| compound | space group | theory | Fermi energy range ΔE_F between the two doping limits [eV] |
|---|---|---|---|
| GaAl3Te5 | R32 | derived from HSE06, and from the study of doping limits (r2SCAN+rVV10, against HSE06's band edges) | 0.04 |
| orthorhombic SrY2Se4 | Pnma | derived from HSE06, and from the study of doping limits (r2SCAN+rVV10, against HSE06's band edges) | 2.83 |
| zinc-blende GeSi | F-43m | derived from HSE06, and from the study of doping limits (r2SCAN, against HSE06's band edges) | 3.28 |
| monoclinic LiAgZnGeO4 | Pc | derived from HSE06, and from the study of doping limits (r2SCAN, against HSE06's band edges) | 0.97 |
| cubic Na3AsSe3 | P213 | derived from HSE06, and from the study of doping limits (r2SCAN+rVV10, against HSE06's band edges) | 1.91 |
| tetragonal BaSm2PtO5 | P4/mbm | derived from HSE06, and from the study of doping limits (r2SCAN, against HSE06's band edges) | 1.85 |
| triclinic Li3CuGa2Al2Ge8N16 | P1 | derived from HSE06, and from the study of doping limits (r2SCAN, against HSE06's band edges) | 0.96 |
| Li2ZnSi2Te2Se4 | P1 | derived from HSE06, and from the study of doping limits (r2SCAN, against HSE06's band edges) | 0.31 |
| chalcopyrite BeSnP2 | - | derived from HSE06, and from the study of doping limits (r2SCAN, against HSE06's band edges) | 1.73 |
| triclinic ZnGa2TeSe3 | P1 | derived from HSE06, and from the study of doping limits (r2SCAN+rVV10, against HSE06's band edges) | 0.99 |
| triclinic Li2MgSi2Te2Se4 | P1 | derived from HSE06, and from the study of doping limits (r2SCAN, against HSE06's band edges) | 0.30 |
| tetragonal LiTlMg2Zn4S8 | P-4 | derived from HSE06, and from the study of doping limits (r2SCAN+rVV10, against HSE06's band edges) | 0.70 |
| monoclinic AgHg2InSe4 | Cm | derived from HSE06, and from the study of doping limits (r2SCAN+rVV10, against HSE06's band edges) | 0.39 |
| monoclinic LiAgZn4Al2O8 | Pc | derived from HSE06, and from the study of doping limits (r2SCAN, against HSE06's band edges) | 0.32 |
| TlSbO2 | C2/c | derived from HSE06, and from the study of doping limits (r2SCAN+rVV10, against HSE06's band edges) | 1.38 |
| monoclinic Ga2Se5 | C2/m | derived from HSE06, and from the study of doping limits (r2SCAN+rVV10, against HSE06's band edges) | 0.73 |
| tetragonal LuAgCu3In3Si4S16 | P-4 | derived from HSE06, and from the study of doping limits (r2SCAN, against HSE06's band edges) | 0.31 |
| orthorhombic Al2Si34C35O | Pmm2 | derived from HSE06, and from the study of doping limits (r2SCAN, against HSE06's band edges) | 0.85 |
| trigonal LiLaTe2 | P3m1 | derived from HSE06, and from the study of doping limits (r2SCAN+rVV10, against HSE06's band edges) | 1.22 |
| orthorhombic Mg3MoN4 | Pmn21 | derived from HSE06, and from the study of doping limits (r2SCAN, against HSE06's band edges) | 3.09 |
| orthorhombic SrMgSi | Pnma | derived from HSE06, and from the study of doping limits (r2SCAN, against HSE06's band edges) | 1.59 |
| monoclinic Cu4Al4Si7Se18 | C2 | derived from HSE06, and from the study of doping limits (r2SCAN+rVV10, against HSE06's band edges) | 0.76 |
| rhombohedral LiSbS2 | R-3 | derived from HSE06, and from the study of doping limits (r2SCAN, against HSE06's band edges) | 0.12 |
| Na2CaCu2Ge2Se6 | C2 | derived from HSE06, and from the study of doping limits (r2SCAN+rVV10, against HSE06's band edges) | 0.36 |